According to PBEsol + Boltzmann transport, TaMoN (P4/nmm) (remark: the same calculation in r2SCAN missed its lab check; the phonons aren't converged; the lattice has imaginary phonons at 295 K in one or more functionals) has an electrical resistivity due to phonon scattering at 673 K, current along a of 20.7 uOhm cm, a c-axis phonon-limited resistivity at 673 K of 120 uOhm cm and a direction-averaged phonon-limited resistivity at 673 K of 28.6 uOhm cm.